[r2SCAN+D4] CuAl2O3(OH) (space group Pmn2_1): formation energy = -2.41 eV per atom
[HSEsol] BaPbSe2 (space group P2_1/c): formation energy = -1.44 eV per atom